[RPBE//rev-vdW-DF2] Al(CH3)3/Ru(10-15) with 1.8 acac nm⁻² preadsorbed, 1.69 nm² cell, acac: acetylacetonate (remark: the same calculation in rev-vdW-DF2 missed its lab check on clean surfaces; an adsorbed state may be short-lived; it may split as it lands; the clean surface's cell may differ in width): weakening of adsorption relative to the clean surface (positive if weaker) = 0.37 eV
[rev-vdW-DF2] Ni(iPr-dad)2 adsorbed on Al/Ni-terminated NiAl(110) precovered with 21.9 Ni per nm², 1.64 nm² cell, iPr-dad: 1,4-diisopropyl-1,4-diazabutadiene (remark: this method missed its lab check on clean surfaces; it binds differently on the clean surface): weakening of adsorption relative to the clean surface (positive if weaker) = -1.67 eV
[rev-vdW-DF2] OH adsorbed on Mo(110) precovered with 1.1 PhMe per nm², 1.75 nm² cell (remark: this method missed its lab check on clean surfaces; the clean surface's cell may differ in width): weakening of adsorption relative to the clean surface (positive if weaker) = 0.06 eV
[r2SCAN+rVV10//rev-vdW-DF2] O3 on O/Ir(211) at an O precoverage of 9.1 atoms/nm², 1.09 nm² cell (remark: the same calculation in rev-vdW-DF2 missed its lab check on clean surfaces; the layer rearranges into a higher form than its reference, and a lower one may exist; an adsorbed state may be short-lived; it may split as it lands; a stray imaginary mode, so a lower structure may lie near; the layer has a lower arrangement that the search missed; the search may have missed a lower arrangement of the layer): weakening of adsorption relative to the clean surface (positive if weaker) = 2.31 eV
[RPBE//rev-vdW-DF2] OH/Rh(111) with 1.3 acac nm⁻² preadsorbed, 1.57 nm² cell, acac: acetylacetonate (remark: the same calculation in rev-vdW-DF2 missed its lab check on clean surfaces; the clean surface's cell may differ in width): weakening of adsorption relative to the clean surface (positive if weaker) = -0.10 eV
[rev-vdW-DF2] Al(C2H5)3 on Al/Co-terminated CoAl(110) in the presence of preadsorbed C2H5 (4.4 × 10¹⁴ cm⁻²), 0.91 nm² cell (remark: this method missed its lab check on clean surfaces; an adsorbed state may be short-lived; it may split as it lands; it binds differently on the clean surface): weakening of adsorption relative to the clean surface (positive if weaker) = 1.00 eV
[rev-vdW-DF2] SiH3CH3 adsorbed on the Si-terminated (111) face of C54-type TiSi2 after preadsorption of 5.9 I atoms per nm², 1.36 nm² cell (remark: this method missed its lab check on clean surfaces; the layer has a lower arrangement that the search missed; it binds differently on the clean surface): weakening of adsorption relative to the clean surface (positive if weaker) = 0.09 eV
[rev-vdW-DF2] Si3H8 adsorbed on Co/Si-terminated CoSi(100) precovered with 1.9 (EtCp) per nm², 1.56 nm² cell (remark: this method missed its lab check on clean surfaces; it may split as it lands; an adsorbate has partly split; an adsorbed state may be short-lived; the clean surface's cell may differ in width): weakening of adsorption relative to the clean surface (positive if weaker) = 0.56 eV
[optB88-vdW//rev-vdW-DF2] Si3H8 on Si-terminated TaSi2(10-12) with a preadsorbed CH3O density of 7.9 × 10¹⁴ cm⁻², 1.53 nm² cell (remark: the same calculation in rev-vdW-DF2 missed its lab check on clean surfaces; the surface itself rearranges; the layer rearranges into a lower form than its reference; an adsorbed state may be short-lived; it may split as it lands; the layer has a lower arrangement that the search missed; the search may have missed a lower arrangement of the layer; may include a further rebuilding of the surface; the clean surface was searched harder than the layer; it binds differently on the clean surface): weakening of adsorption relative to the clean surface (positive if weaker) = 0.48 eV
[optB88-vdW//rev-vdW-DF2] Al(CH3)3 on Al-terminated Al3Ta(110) with a preadsorbed CH3O density of 8.6 × 10¹⁴ cm⁻², 1.4 nm² cell (remark: the same calculation in rev-vdW-DF2 missed its lab check on clean surfaces; an adsorbed state may be short-lived; the layer has a lower arrangement that the search missed; it binds differently on the clean surface): weakening of adsorption relative to the clean surface (positive if weaker) = 0.51 eV
[RPBE//rev-vdW-DF2] Si2H6 adsorbed on Si-terminated CoSi2(111) precovered with 2.7 Me-amd per nm², 1.49 nm² cell, Me-amd: N,N'-dimethylacetamidinate (remark: the same calculation in rev-vdW-DF2 missed its lab check on clean surfaces; the layer has a lower arrangement that the search missed; the clean surface's cell may differ in width): weakening of adsorption relative to the clean surface (positive if weaker) = -0.34 eV
[rev-vdW-DF2] CH adsorbed on Si-terminated tetragonal WSi2(112) precovered with 4.8 Cl per nm², 1.24 nm² cell (remark: this method missed its lab check on clean surfaces; the surface itself rearranges): weakening of adsorption relative to the clean surface (positive if weaker) = 0.06 eV
[r2SCAN+rVV10//rev-vdW-DF2] Ni(dmap)2 adsorbed on Ni/Si-terminated NiSi(111) precovered with 2.6 Si per nm², 1.54 nm² cell, dmap: 1-dimethylamino-2-propoxide (remark: the same calculation in rev-vdW-DF2 missed its lab check on clean surfaces; an adsorbed state may be short-lived; the clean surface was searched harder than the layer; it binds differently on the clean surface): weakening of adsorption relative to the clean surface (positive if weaker) = 3.02 eV
[RPBE//rev-vdW-DF2] Al(CH3)3 on Al/Sc-terminated Al3Sc(111) with preadsorbed Cp (3.0 nm⁻²), 2.03 nm² cell (remark: the same calculation in rev-vdW-DF2 missed its lab check on clean surfaces; the surface itself rearranges; may include a further rebuilding of the surface; the clean surface's cell may differ in width; it binds differently on the clean surface): weakening of adsorption relative to the clean surface (positive if weaker) = 0.39 eV
[RPBE//rev-vdW-DF2] CH3 on the Al-terminated RuAl(100) surface bearing 2.5 acetylacetonate ligands per nm², 1.61 nm² cell, acac: acetylacetonate (remark: the same calculation in rev-vdW-DF2 missed its lab check on clean surfaces; the clean surface's cell may differ in width): weakening of adsorption relative to the clean surface (positive if weaker) = 0.16 eV
[RPBE//rev-vdW-DF2] Ni(cyclo[CCHCHCHCH])(NO) adsorbed on Ni-terminated δ-Ni2Si(100) (axes b < a < c) precovered with 15.3 Si per nm², 1.05 nm² cell (remark: the same calculation in rev-vdW-DF2 missed its lab check on clean surfaces; the surface itself rearranges; an adsorbed state may be short-lived; an adsorbate's ring lies on the surface, and has nearly left its metal; it binds differently on the clean surface): weakening of adsorption relative to the clean surface (positive if weaker) = -0.47 eV
[r2SCAN+rVV10//rev-vdW-DF2] SiH2Cl2 on Si-precovered (8.9 nm⁻²), Si-terminated Mo3Si(110), 1.35 nm² cell (remark: the same calculation in rev-vdW-DF2 missed its lab check on clean surfaces; an adsorbed state may be short-lived; it binds differently on the clean surface): weakening of adsorption relative to the clean surface (positive if weaker) = 1.23 eV
[RPBE//rev-vdW-DF2] TiBr4 adsorbed on Al-terminated Al3Ti(110) precovered with 3.6 CH3CH(CH2)CH3 per nm², 1.4 nm² cell (remark: the same calculation in rev-vdW-DF2 missed its lab check on clean surfaces; the program warned about an electronic state; an adsorbed state may be short-lived; it binds differently on the clean surface): weakening of adsorption relative to the clean surface (positive if weaker) = 1.37 eV
[optB88-vdW//rev-vdW-DF2] SiH2I at Si-terminated MoSi2(112) (tetragonal polymorph) precovered by 2.4 (CH3)3CN per nm², 1.65 nm² cell (remark: the same calculation in rev-vdW-DF2 missed its lab check on clean surfaces; the clean surface's cell may differ in width): weakening of adsorption relative to the clean surface (positive if weaker) = 0.29 eV